Computed values

We ran r2SCAN+rVV10 on a surface Si atom (bonded to 3 N, and to Si of the adsorbate; 0.1 Å below the adsorbate-free surface's top heavy atom) beside the adsorbed product of the step SiCl3* → SiCl2* + Cl* (earlier: Si2Cl6 dissociates at its bond to SiCl3; SiCl3 = trichlorosilyl) on pristine (0001) facet of β-phase Si3N4 (coverage 0.67 × 10¹⁴ cm⁻²) (remark: the surface is metastable, as it has a lower form; the product may have lower forms) and found that its shortest Si–N bond is 1.76 Å, its largest bond length d(Si–N) is 1.82 Å and its Si–Si(adsorbate) bond length is 2.37 Å.
We ran HSE06 ΔSCF on r2SCAN+rVV10 geometries on a B atom (in BCl2; bonded to 2 Cl, and to O of the surface) of reacted BCl3 (split into BCl2 (on O) and CH3Cl (with CH3 from the slab, with no bond to the surface)) on (101)-oriented α-cristobalite SiO2 with 4.9 × 10¹⁴ surface OCH3 groups/cm² (coverage 0.61 × 10¹⁴ cm⁻²) (remark: its lab check passed, but had no case like this; other products may be lower) and found that its B 1s core ionization energy (relative to the vacuum level of the surface with no adsorbate, calibrated using one experimental peak) is 198.13 eV.
We ran HSE06 on C on O's site next to W on Hf's site in monoclinic HfO2 [P21/c] (in its lowest form at each charge) (remark: the supercell may bias an open shell's anisotropy; not checked against measurements) and found that its sensitivity of the defect formation energy to biaxial tensile strain in the (001) plane, charge state -2, electron chemical potential at the VBM is -110 meV/% and its strain derivative of the defect formation energy under uniaxial tension along [100], charge state -2, Fermi level at the VBM is -111 meV/%.
When the aqueous equilibrium [Sr(C2H4NO2)(H2O)7]⁺ ⇌ [Sr(C2H4NO2)(OH)(H2O)6] + H⁺ (ligand, in any protonation state: glycinate) is calculated with PBE0-D3(BJ)/SMD//B3LYP-D4 with no outer waters and a literature proton hydration energy (remark: the same calculation in ωB97M-V/SMD missed its lab check; the method's mean absolute error on like measurements is 4.1 log units), the ionisation constant pKa at 25 °C is 18.4.
We ran ωB97X-D3(BJ) on the gas-phase abstraction Mo((CH3)3CN)2(N(CH3)2)2 + CH3 → Mo((CH3)3CN)2(CH3NCH2)(N(CH3)2) + CH4 and found that its reaction entropy change ΔS at 298 K and a pressure of 1 bar is 0.4 J/(mol K) and its ZPE contribution to the enthalpy of reaction is 2.7 kJ mol⁻¹.
We ran rev-vdW-DF2 on CH3C(CH2)NH2 adsorbed on η2-CuAl(001) terminated by Al and Cu (axes b < c < a) and found that its ΔZPE of adsorption is 0.04 eV, its net adsorbate charge (Bader partitioning of the electron density) is -1.44 e, its adsorption-induced work function change at a coverage of one adsorbate per 1.23 nm² is -0.36 eV and its upper end of the adsorbate's harmonic vibrational spectrum is 3329 1/cm.
We ran HSE06 ΔSCF on r2SCAN geometries on a pair made of zirconium replacing yttrium and zirconium replacing yttrium (Zr(Y)–Zr(Y)) in cubic Y2O3 (charge 0, on the Y site with 6 O at 2.25 to 2.33 Å, atom: Zr with 6 O at 2.11 to 2.43 Å, part of the defect) (remark: such values missed their lab check, which had only other elements) and found that its Zr 3d BE shift referenced to the zirconium-on-yttrium defect with charge +1 is -1.58 eV.
We ran r²SCAN on a pair made of a vacant gallium site and aluminum replacing gallium (Va(Ga)–Al(Ga)) in gallium nitride (GaN) (charge -2, C1 symmetry, local vibrational mode: the 3rd highest of 5 found about its light atoms, in a phonon gap) (remark: its lab check passed, but had no case like this) and found that its harmonic frequency is 457 1/cm and its harmonic LVM frequency for ¹⁵N instead of ¹⁴N at one nitrogen located 1.80 Å from the defect aluminum is 451 1/cm.